Computed values

The (10-13) surface of Nb2Mn3Al (space group P63/mmc) was studied in DFT-r2SCAN, where its surface energy σ equals 2.32 J/m^2. the CuCdAlTe3(100) surface (space group Cm, no. 8) was studied in r2SCAN+rVV10 (remark: may be polar), where its surface energy σ equals 0.50 J/m^2. Within r2SCAN+rVV10, the Ca3LaSb3(02-21) surface (space group R3c, no. 161) (remark: may be polar) is found to have a surface energy σ of 0.96 J/m^2. Within DFT-r2SCAN, the CoPd5Si3(102) surface (space group Amm2, no. 38) is found to have a surface energy σ of 1.49 J/m^2. Within DFT-r2SCAN, the Mn3PtN antiperovskite(310) surface is found to have a surface energy σ of 1.64 J/m^2. The (01-18) surface of Zr2Nb4Mn7 (space group R-3m) (no spin) was studied in DFT-PBEsol, where its surface energy σ equals 2.90 J/m^2. the WCoB(101) surface (space group Pnma, no. 62) (spin polarisation off) was studied in DFT-r2SCAN, where its surface energy σ equals 3.98 J/m^2. Within DFT-r2SCAN, the Ta3Fe3BiSb2(11-20) surface (space group P3m1, no. 156) (spin polarisation off) is found to have a surface energy σ of 2.10 J/m^2. the WMoB(101) surface (space group P4/mbm, no. 127) was studied in DFT-r2SCAN, where its surface energy σ equals 3.39 J/m^2. the Nb3V2Mn7(01-18) surface (space group R3m, no. 160) was studied in DFT-r2SCAN, where its surface energy σ equals 2.34 J/m^2. the Al2Si2O7(110) surface (space group C2/m, no. 12) was studied in DFT-r2SCAN, where its surface energy σ equals 0.75 J/m^2. The (01-11) surface of Sc3HfIrPt3BiSb3 (space group R3m) was studied in DFT-r2SCAN (remark: may be polar), where its surface energy σ equals 1.55 J/m^2. Within DFT-r2SCAN, the Ca4Mg3H14(10-10) surface (space group P-62m, no. 189) is found to have a surface energy σ of 0.66 J/m^2. the Fe5PdGa6(001) surface (space group Immm, no. 71) was studied in DFT-r2SCAN, where its surface energy σ equals 1.34 J/m^2. the YCuS2(100) surface (space group Pnma, no. 62) was studied in DFT-r2SCAN, where its surface energy σ equals 0.64 J/m^2. Within DFT-r2SCAN, the (110) surface of V3Mn6C (space group I4/mmm) is found to have a surface energy σ of 1.87 J/m^2.